Simulation summary

| compound | symmetry | method | result |
|---|---|---|---|
| orthorhombic F7LaZr | Pmmn, no. 59 | r2SCAN+rVV10 | calculated energy band gap 6.4 eV |
| hexagonal Al3BC | P63/mmc, no. 194 | r2SCAN | theoretical density 2.85 g/cm3; cohesive energy (E_coh) 5.11 eV/atom |